compound  space group  case  theory  polycrystalline shear modulus in the Voigt-Reuss-Hill approximation [GPa]  aggregate Young's modulus Y (VRH) [GPa]  maximum zone-centre vibrational frequency of the computational cell [cm⁻¹]  relative energy vs. C2 ordering [meV atom⁻¹]  Hill-averaged Poisson ratio  longitudinal sound velocity vl (polycrystalline) [km/s]
Hf4TeSe3  #9  ordered Cc structure with 50% unlike-atom pairs  PET-MAD-S 1.6 (machine-learned potential)  56.48  146.3  219.5  -3.964  0.295  4.207